Computed values

Q: What does r2SCAN+rVV10 give for the bismuth rhodium ruthenium oxide BiRhRuO$_{6}$ (P2$_{1}$/c) (remark: the magnetic order is undecided)?
A: The magnetization M is 0.06 μB/atom.

Q: What does DFT (r2SCAN) give for the (2-1-13) surface of Ba2Sr2MnFeTaWO12 (R3)?
A: The surface energy γ is 1.05 J/m^2.

Q: What does DFT (r2SCAN) give for the Ta-Mo-Fe compound Ta$_{3}$MoFe$_{8}$ (R3m)?
A: The V/N is 13.3 Å³/atom.

Q: What does r2SCAN+rVV10 give for ordered GeSe$_{0.75}$S$_{0.25}$ (P$\bar{1}$)?
A: The crystallographic density D$_{x}$ is 5.04 g/cm^3, the decomposition energy (negative if stable) is 31 meV atom⁻¹ and the cohesive energy is 3.65 eV/atom.